Computed values

surface reaction SiH3N(C(CH3)(NCH(CH3)2))(CH(CH3)2)(ads) → SiH2N(C(CH3)(NCH(CH3)2))(CH(CH3)2)(ads) + H(ads) on Cu(111) / rev-vdW-DF2 (remark: not checked against measurements; a lower, chelated state may have been missed) / reaction energy with each species adsorbed separately -0.54 eV
α-cristobalite SiO2(101) with 4.9 single silanols per nm², band of the Si-O stretch of OH bonded to Si (mixed with the bend of OH bonded to Si; motion of the slab's own bonds; 6 modes per cell) at the reacting site before the step O-H* + HfCp(NMe2)3 → O-Hf(C5H5)(NMe2)2* + HNMe2, 1.6 nm² cell / r2SCAN+rVV10 (remark: such values missed their lab check in r2SCAN+rVV10) / intensity-weighted band centre (harmonic) 916 cm⁻¹ / harmonic wavenumber with deuterium substituted for hydrogen 879 cm⁻¹
aqueous [Ru(NH3)6(H2O)]⁴⁺, capped trigonal prismatic, singlet / B3LYP-D4/C-PCM with 12 explicit outer waters / Ru–NH₃ distance (mean) 2.129 angstrom / average ruthenium–water bond length 2.056 angstrom / number of hydrogen bonds donated to outer-sphere water molecules 14 / H-bond count with outer waters (solute as acceptor) 0.00
gaseous WO2H, name: hydridodioxotungsten / G0W0@ωB97X-D3(BJ)//ωB97X-D3(BJ) (remark: not checked against measurements) / ionisation energy of occupied level 1, counted from the highest, degenerate levels grouped 9.4 eV / ionisation energy of occupied level 2, counted from the highest, degenerate levels grouped 11.7 eV / ionisation energy of occupied level 3, counted from the highest, degenerate levels grouped 12.3 eV / ionisation energy of occupied level 4, counted from the highest, degenerate levels grouped 12.5 eV / ionisation energy of occupied level 5, counted from the highest, degenerate levels grouped 13.1 eV / ionisation energy of occupied level 6, counted from the highest, degenerate levels grouped 13.6 eV
HfO2 on Si(001), O atom (bonded to 3 Hf at 1.98 to 2.27 Å; 3.7 Å from the defect's centre; 2.1 Å into the amorphous HfO2 from the interface) at an O vacancy (charge +2; 2.7 Å into the amorphous HfO2 from the interface) in a stack / HSE06 (remark: one small model of the interface; includes a wider rearrangement of the stack; atoms move off their sites) / ground-state IAO charge of O -0.73 e
elementary step CH2NH* → CHNH* + H* on D0₂₃-type ZrAl3(110) with Al termination / harmonic transition-state theory on RPBE//rev-vdW-DF2 / log10(k_f/s⁻¹) at 200 °C 5.2 / log10(k_f/s⁻¹) at 300 °C 6.6 / log10(k_f/s⁻¹) at 400 °C 7.6 / log10 of the reverse rate constant in s⁻¹ at 300 °C, per site at unit coverages 6.7 / log10 of the reactive uptake coefficient per gas-surface collision at T = 300 °C -2.2
one Ga atom on free-standing monolayer 1H-WS2 with two neighbouring S vacancies in the upper face / rev-vdW-DF2 on r2SCAN+rVV10 geometries (remark: not checked against measurements) / ΔE‡ for downward passage through the sheet, relative to the landing site on the upper face 4.15 eV / bottom-to-top penetration barrier (E_b) from the as-landed adsorbed state 3.80 eV
gas-phase ligand exchange between SiBr4 and GeH4 to form SiHBr3 and GeH3Br / transition-state theory with Eckart tunneling on PW6B95-D3(BJ)//ωB97X-D3(BJ) (remark: not checked against measurements) / log10 k at 100 °C (high-pressure limit, k in cm³ molecule⁻¹ s⁻¹) -38.2 / log10 k at 200 °C (high-pressure limit, k in cm³ molecule⁻¹ s⁻¹) -32.9 / log10 k at 300 °C (high-pressure limit, k in cm³ molecule⁻¹ s⁻¹) -29.4 / log10 k at 400 °C (high-pressure limit, k in cm³ molecule⁻¹ s⁻¹) -26.9